amorphous Si77B23 oxynitride with 23% N by r²SCAN+rVV10 (remark: a learned potential made the glass) -> density 2.317 g/cm³, Young's modulus 84.150 GPa, mean coordination of the cations 3.744, mean bond length 1.610 Å, formation energy -2.359 eV/atom
a-HfO2-BaO-Al2O3 (23.4 mol% BaO and 6.4 mol% Al2O3, balance HfO2) by r²SCAN+rVV10 (remark: a learned potential made the glass) -> density 7.493 g/cm³, Young's modulus 92.535 GPa, mean coordination of the cations 6.142, mean bond length 2.260 Å, formation energy -3.593 eV/atom